Simulation summary

Within B3LYP-D4/C-PCM, the second transition state in the aqueous cleavage of the Ga-N bond of GaCl2(H2O)-NHGa(OH)2(H2O) (a cluster model of GaN) by H2O2 (keeping its O-O bond) (3 further explicit waters, etchant at 1 mol/L, a path on which the metal first binds the new group; at this point: Ga-N breaks) is found to have a length of the Ga–N bond to the leaving group of 2.595 Å and a magnitude of the imaginary vibrational frequency of 118 cm⁻¹. Within PBEsol ΔSCF on r2SCAN+rVV10 geometries, a surface Ti atom (bonded to 12 Ti, and to Hf of the adsorbate; 0.6 Å below the adsorbate-free surface's top heavy atom) beside reacted HfCl4 (split into Cl2Hf (on Ti) and 2 × Cl (on Ti)) on clean Ti(0001) (coverage 0.84 per nm²) (remark: its lab check passed, but had no case like this; other products may be lower) is found to have a Ti 2p3/2 core-level binding energy (CLBE, Fermi-level reference, aligned to one measured peak) of 453.01 eV and a Ti 2p3/2 CLS relative to the substrate component of -0.72 eV. CO₂* → CO* + O* on Ir(111) at a CO precoverage of 7.8 nm⁻² (1.03 nm² cell) was studied in RPBE//rev-vdW-DF2 (remark: the layer rearranges into a higher form than its reference, and a lower one may exist), where its activation energy of the reverse reaction from the separately adsorbed products equals 1.02 eV, its saddle-point energy with respect to the gaseous reactant equals 2.01 eV and its ΔΔE_TS (covered − clean, each vs. gas phase) equals 0.92 eV. Within transition-state theory on r2SCAN+rVV10, an isolated Au adatom on Cu(110) under 1.5% biaxial compressive strain (remark: not checked against measurements) is found to have a per-path rate constant for hopping in the direction with the second-lowest barrier at 25 °C of 3e-06 s⁻¹, a per-path rate constant for hopping in the direction with the second-lowest barrier at 100 °C of 0.012 s⁻¹, a per-path rate constant for hopping in the direction with the second-lowest barrier at 250 °C of 150 s⁻¹ and a per-path rate constant for hopping in the direction with the second-lowest barrier at 400 °C of 27000 s⁻¹. The band of the N-C stretch of CH2 bonded to C and N (mixed with the C-C stretch of CH3 bonded to C; rock of CH3 bonded to C; 2 modes per cell) at the reacting site after the step O-H* + Hf(NEtMe)4 → O-Hf(NEtMe)3* + HNEtMe on Ge(100)-(2×1) surface made up of H–Ge–Ge–OH dimers with all OH groups on one side of the row (1.3 nm² cell) was studied in rev-vdW-DF2 (remark: the product may have lower forms), where its average interatomic distance in the bonds that stretch equals 1.463 Å. Within LAK on r2SCAN geometries, a Zn atom (bonded to 4 O; 3.11 Å from the defect) at an O vacancy (charge 0; the missing O was bonded to 2 In and 1 Ga; nearest metals In at 1.3 Å, In at 1.9 Å, Ga at 2.6 Å, Zn at 3.1 Å and In at 3.9 Å) in amorphous phase of In-Ga-Zn-O with 4:1:1 cation stoichiometry (remark: such values missed their lab check; a learned potential made the glass) is found to have a ⁶⁷Zn quadrupolar coupling constant C_Q of -28.8 MHz. Within RPBE//r2SCAN+rVV10, the etch step (*O)3Si(OH) + HF(g) + NH3(g) → (*O)3SiF + H2O(g) + NH3(g) (HF replacing OH, with NH3 as the proton's relay) on α-quartz SiO2(10-10) with 7.6 vicinal silanols per nm² (1.31 nm² cell) (remark: not checked against measurements) is found to have a reaction energy ΔEr (free reactants → free products) of -0.05 eV, a relative energy of the adsorbed product state (separated reactants = 0) of -0.63 eV and an E_des (both gaseous products together) of 0.58 eV. the first intermediate in the aqueous cleavage of the Si-Si bond of SiH2-Si on an edge of a ten-atom cage cut from silicon and capped with H, as on a (100) face (a cluster model of silicon) by HF2⁻ with NH4⁺ (3 further explicit waters, etchant at 1 mol/L, its parts already together, associative path; at this point: adduct) was studied in ωB97M-V/SMD//B3LYP-D4, where its Si-Si Wiberg bond order (bond to the leaving group) equals 0.76, its net atomic charge of the silicon centre from intrinsic atomic orbitals equals 0.57 e, its q_IAO(leaving Si) equals -0.12 e and its new-bond Si–F Wiberg index equals 0.30. The band of the bend of SiH bonded to two Cl and Ge (the higher in wavenumber of 2 such; one mode per cell) at the reacting site after the step SiHCl3(g) → SiHCl2* + Cl* (at two bonded surface atoms (bare Ge and bare Ge)) on otherwise H-covered Si(110) (1.3 nm² cell) was studied in r2SCAN+rVV10 (remark: not checked against measurements; the product may have lower forms), where its IR intensity per cell from the dynamic dipole normal to the surface equals 0.8 km/mol. Within r2SCAN ΔSCF on HSE06 geometries, an Al atom (bonded to 3 N at 1.87 to 1.93 Å; 1.9 Å from the defect's centre; 3.5 Å into the Al0.25Ga0.75N from the interface at the Ga face (0001) of Al0.25Ga0.75N) at an N vacancy (charge 0; spin moment 1 μB; 4.0 Å into the Al0.25Ga0.75N from the interface at the Ga face (0001) of Al0.25Ga0.75N) in a stack of Al₂O₃/Al₀.₂₅Ga₀.₇₅N(0001) interface (remark: atoms' shifts narrowly missed their lab check; one small model of the interface; the glass has partly ordered; the mean of any spin-split line; includes a move of the unpaired electrons, which photoemission may not show; the frozen core made Al's shifts 12% off in test molecules) is found to have a ΔEB(Al 2p) with respect to the mean EB inside the Al₀.₂₅Ga₀.₇₅N without the defect of 0.09 eV. Copper interstitial at the Ga-core 30-degree Shockley partial in GaP (F4̄3m, cubic) (Burgers vector 1/6⟨112⟩, line along ⟨110⟩, glide plane (111), core structure: glide set, with its core atoms paired along the line, one defect per 15.4 Å of line) was studied in r²SCAN (remark: not checked against measurements), where its ε(+1/0) − E_VBM in the bulk equals 1.69 eV and its ε(0/-1) − E_VBM in the bulk equals 1.70 eV. a vacant O site at the 180° domain wall lying in the (010) plane of the polar o-phase (Pca2₁) of HfO₂ (with the tetragonal pattern kept and the polar layers in register, at -2% biaxial strain across the polar axis, charge +2, defect at (0.25, 0.75, 0.25) of the non-polar parent's cell, 3-fold O site, one defect per 52 Å² of wall) was studied in HSE06 on r2SCAN+rVV10 geometries (remark: not checked against measurements; the two domains differ here, though by symmetry they shouldn't; the periodic cell distorts the wall's potential step; uncorrected for its images' field, which can attract the wall), where its unsigned energy difference of the defect between the two domains equals 0.041 eV. Within r2SCAN on HSE06 geometries, N on O's site next to interstitial H in cubic Y2O3 (Ia-3) (charge +1, spin 1/2, about C1 symmetry, nucleus: O with 4 Y at 2.19 to 2.31 Å, 4.55 Å from the atom with the most spin) (remark: this charge is never the stable one) is found to have a ¹⁷O NQCC of -0.84 MHz and a Voronoi atomic spin population ρ of 0.036 electrons. interstitial O in amorphous In-Ga-Zn oxide (In:Ga:Zn = 5:1:6) was studied in r²SCAN (remark: a learned potential made the glass; not checked against measurements, and a related check on crystals missed), where its σ of ε(0/-2) over sites equals 0.12 eV. Within RPBE//rev-vdW-DF2, PF3 adsorbed on Ni-terminated δ-Ni2Si(100) (axes b < a < c) precovered with 1.9 PF3 per nm² (1.05 nm² cell) (remark: the same calculation in rev-vdW-DF2 missed its lab check on clean surfaces) is found to have an adsorption energy, with more negative values meaning stronger binding of -0.99 eV and a change in E_ads with respect to the pristine surface (positive = less strongly bound) of 0.18 eV. ZnSe:Sb (F-43m, [Sb] = 1.4×10²¹ cm⁻³, 6.25% of the Se sublattice) (periodic array of neutral dopants, at the undoped r2SCAN lattice, no spin-orbit coupling) was studied in LAK on r2SCAN geometries (remark: not checked against measurements; its carriers are neither clearly free nor bound; the valence band edge is ill-defined), where its computed average energy of the spin-minority Sb p gap state, referenced to the valence-band maximum equals 0.34 eV, its computed lower band edge of the minority-spin Sb p defect band within the gap, above EV equals 0.12 eV, its computed maximum energy of the minority-spin Sb p-derived gap states above the VBM equals 0.61 eV, its occupancy of the minority-spin in-gap Sb p level equals 74 % and its Sb-projected weight of the minority-spin Sb p level within the bandgap equals 41 %. A Ga atom (bonded to 4 O; 3.61 Å from the defect) at an O vacancy (charge +2; the missing O was bonded to 3 Ga; nearest metals Ga at 1.9 Å, Ga at 2.6 Å, Ga at 2.8 Å, Ga at 3.0 Å and Ga at 3.0 Å) in amorphous Ga-Zn oxide (Ga:Zn = 5:1) was studied in r²SCAN (remark: not checked against measurements; a learned potential made the glass; includes a lasting rearrangement of the glass; without the cell's charged background, about 0.2 eV higher per unit of positive charge; with the core hole its sign may differ), where its ΔEB(Ga 1s, initial state) with respect to the pristine-film Ga average equals 0.08 eV and its ΔEB(Ga 1s, initial state) with respect to the same site in the defect-free cell equals -0.17 eV. a bilayer of GaSe-type GaInSe2 (Se-In-Ga-Se from the bottom) on ZrSe2 in AbC AccA stacking (sites lettered from the bottom, anions in capitals, strained to a common lattice) was studied in rev-vdW-DF2 (remark: not checked against measurements), where its vacuum-aligned VBM (upper-side vacuum) equals -5.607 eV and its conduction band edge Ec relative to the vacuum level on the upper side equals -5.013 eV. The etch step (*Br)(*SH)2ZnBr → the surface without it + ZnBr2(g) (ZnBr2 leaving; once the site has reacted with 2 HBr) on clean zincblende ZnS(110) (1.22 nm² cell) was studied in r2SCAN+rVV10 (remark: not checked against measurements), where its E_rxn to the isolated products equals 1.26 eV. Within r2SCAN + Kubo-Greenwood on PBEsol geometries, amorphous solid Ru₃₀Ta₄₅N₂₅ (melt-quenched, atoms at rest) (remark: this method missed its lab check on glasses; a learned potential made the glass) is found to have a residual dc resistivity of 202 μΩ·cm. HCl + Al(OH)₂(NHAlF(OH)(H₂O))(H₂O) = Al(OH)₂(NH₂)(H₂O) + AlFCl(OH)(H₂O) (aqueous, left to right) (undissociated molecules at 1 mol/L in pure water, no explicit solvent) was studied in ωB97M-V/SMD//B3LYP-D4 (remark: checked against only a few measurements), where its G(products) − G(reactants) at 25 °C equals -68.1 kJ mol⁻¹ and its ΔE_rxn (electronic) equals -59.8 kJ mol⁻¹. Within HSE, a Si-on-As substitution neighboring a vacant As site in GaAs (in its lowest form at each charge) is found to have an E_f(strained) − E_f(unstrained) for q = +2 at EF = E_VBM, hydrostatic ΔV/V0 = -1.5% of 143 meV, an E_f(strained) − E_f(unstrained) for q = +2 at EF = E_VBM, hydrostatic ΔV/V0 = +1.5% of -146 meV, a formation energy relative to the unstrained crystal at -2% biaxial strain in the (001) plane, most stable orientation, defect charge +2, Fermi energy at the valence band edge of 308 meV, a formation energy relative to the unstrained crystal at +2% biaxial strain in the (001) plane, most stable orientation, defect charge +2, Fermi energy at the valence band edge of 6 meV, a ΔE_form (-1% strain, uniaxial stress ∥ [110], q = +2, EF at VBM, most stable orientation) of 154 meV and a ΔE_form (+1% strain, uniaxial stress ∥ [110], q = +2, EF at VBM, most stable orientation) of 4 meV. An F atom (bonded to 3 In of the surface) of reacted WF6 (split into F5W (on In and O) and F (on In)) on bare bixbyite In2O3(111) (coverage 0.56 per nm²) was studied in r2SCAN ΔSCF on r2SCAN+rVV10 geometries (remark: its lab check passed, but had no case like this; other products may be lower), where its BE(F 1s) relative to E_vac of the surface prior to adsorption (single-line experimental calibration) equals 689.64 eV. Within PBEsol on r2SCAN geometries, vacancy-mediated migration of Mo in ScAl (Pm3̄m, cubic) (on Al's site, paired with a vacancy of Al) (remark: not checked against measurements) is found to have a solute–vacancy binding energy (positive = attractive) of -0.16 eV.